1. BiClTe on WSi2N4: r2SCAN+rVV10 interfacial binding energy (E_b) 14.69 meV Å⁻², interface spacing 3.529 angstrom, interface dipole energy 0.128 eV
2. phosphorene/SiH vdW heterojunction: r2SCAN+rVV10 interfacial binding energy (E_b) 10.32 meV Å⁻², interface spacing 2.70 angstrom, interface dipole energy 0.029 eV
3. MoSTe/tin disulfide vdW heterojunction: r2SCAN+rVV10 (remark: unreliable, as it has next to no gap) interfacial binding energy (E_b) 15.59 meV Å⁻², interface spacing 3.655 angstrom, interface dipole energy -0.608 eV
4. GeBi2Te4/tin monosulfide vdW heterojunction: r2SCAN+rVV10 interfacial binding energy (E_b) 18.44 meV Å⁻², interface spacing 3.366 angstrom, interface dipole energy 0.076 eV
5. PtS2 on InSe: r2SCAN+rVV10 interfacial binding energy (E_b) 12.85 meV Å⁻², interface spacing 3.319 angstrom, interface dipole energy 0.056 eV
6. GeH on BiOBr: r2SCAN+rVV10 interfacial binding energy (E_b) 7.68 meV Å⁻², interface spacing 2.731 angstrom, interface dipole energy 0.038 eV
7. MgAl2S4 on MoSe2: r2SCAN+rVV10 interfacial binding energy (E_b) 14.25 meV Å⁻², interface spacing 3.679 angstrom, interface dipole energy -0.077 eV
8. tin disulfide/lead iodide vdW heterojunction: r2SCAN+rVV10 interfacial binding energy (E_b) 9.82 meV Å⁻², interface spacing 3.599 angstrom, interface dipole energy 0.044 eV